{"formula": "YSc2In2N5", "sg": "R3m", "case": "neutral N vacancy (next to 3 In and 3 Sc), 30-atom cell", "xc": "DFT (PBEsol)", "calculated widest gap near the Fermi level [eV]": 0.276, "calculated gap between filled and empty levels [eV]": 0.000}
{"formula": "w-aluminum nitride", "case": "neutral nitrogen self-interstitial, biaxially strained by -0.5% in the (0001) plane, cell of 36 atoms", "xc": "DFT (PBEsol)", "largest shift of a host atom [Å]": 0.657}
{"formula": "MgGeAs2", "sg": "Pna21", "case": "(010) surface, 4.2 Å film", "xc": "PBE+D3(BJ)", "remark": "doubtful: it includes the strain energy of another functional's geometry", "surface energy [J/m2]": 0.68}
{"formula": "niobium disulfide (001)", "sg": "P4_2/mnm", "case": "8.2 Å thick layer", "xc": "vdW-DF-C09", "remark": "doubtful: it includes the strain energy of another functional's geometry", "surface energy [J/m2]": 1.13}
{"formula": "L12 MnPt3", "sg": "Pm-3m", "case": "neutral platinum antisite on the manganese site, 32-atom host supercell, Mn-rich regime", "xc": "DFT (PBE)", "defect formation energy [eV]": 2.23}
{"formula": "rhombohedral CsGeCl3", "sg": "R3m", "case": "(11-20) surface, 7.7 Å film", "xc": "SevenNet-l3i5+D3(BJ) (machine-learned potential)", "surface energy [J/m2]": 0.16}
{"formula": "CsKCl2", "sg": "P21/m", "case": "neutral Cs-on-K antisite, 32-atom cell, from the pure elements", "xc": "MACE-MPA-0 (machine-learned potential)", "defect formation energy [eV]": 0.27}
{"formula": "ZrTiN (100)", "sg": "Pmn2_1", "case": "4.7 Å thick layer", "xc": "DFT-LDA", "work function [eV]": 3.64}